Computed values

DFT (r2SCAN) gives cubic SnMnCo₂ (Fm3̄m) a calculated bandgap of 0.00 eV. DFT (r2SCAN) gives hexagonal SnYSr₂N₃ (P6₃mc) a ρ_calc of 5.47 g/cm^3, a ΔE vs. competing phases of 142 meV/atom and an E_coh per atom of 4.55 eV/atom. r2SCAN+rVV10 predicts that triclinic SnSc₂O₅ (P1̄) has a formation energy from the elements of -3.13 eV/atom. G₀W₀@HSE06 predicts that monoclinic In₂MnZnCu₂O₆ (Pm) (start: HSE06) has a HSE06+G0W0 band gap of 2.08 eV, a smallest same-spin direct gap from G0W0 on top of HSE06 of 2.24 eV, an exchange splitting of the conduction band minimum from G0W0 on top of HSE06 of 0.00 eV and a valence band edge spin splitting (HSE06+G0W0) of 0.00 eV.